Computed values

| formula | case | method | remark | result |
|---|---|---|---|---|
| organosilicate glass (SiCOH) with one methyl group to three Si (modelled as Si30C10O55H30) | reaction Si-O + CH3OH → Si-OCH3 + H-O of one molecule with one Si-O bond, at one 1.62 Å bond picked as typical, with the attacked Si bonded to 4 O, and the leaving O to 2 Si at an angle of 136° to the bond | r²SCAN+rVV10 | the glass is a bond-switching model | ZPE correction to the energy of the reactant complex (relative to the isolated molecule and pristine glass) 0.08 eV; change in zero-point energy on reaction (from the free molecule and the empty glass) 0.08 eV |
| glassy Ta₃N₅ | reaction Ta-N + HBr → Ta-Br + H-N of one molecule with one Ta-N bond, for a single typical 2.12 Å bond, target Ta 6-fold coordinated by N, leaving N 4-fold by Ta at 88°, 99° and 171° to the bond | r²SCAN+rVV10 | a learned potential made the glass; other bonds change too | ZPE correction to the energy of the reactant complex (relative to the isolated molecule and pristine glass) 0.10 eV; change in zero-point energy on reaction (from the free molecule and the empty glass) 0.18 eV |
| amorphous SiOₓ with x = 1.75 (modelled as Si40O70) | reaction Si-Si + HBr → Si-Br + H-Si of one molecule with one Si-Si bond, at one 2.37 Å bond picked for a low transition state, with the attacked Si bonded to 3 O and 1 Si, and the leaving Si to 3 O and 1 Si at angles of 107°, 110° and 112° to the bond | r²SCAN+rVV10 | the glass is a bond-switching model | ZPE correction to the energy of the reactant complex (relative to the isolated molecule and pristine glass) 0.05 eV; change in zero-point energy on reaction (from the free molecule and the empty glass) 0.12 eV |
| glassy GeO₂ | reaction Ge-O + HCl → Ge-Cl + H-O of one molecule with one Ge-O bond, for one representative 1.74 Å Ge–O bond, attacked Ge coordinated by 4 O, leaving O by 2 Ge, Ge–O–Ge angle 126° | r²SCAN+rVV10 | a learned potential made the glass | ZPE correction to the energy of the reactant complex (relative to the isolated molecule and pristine glass) 0.06 eV |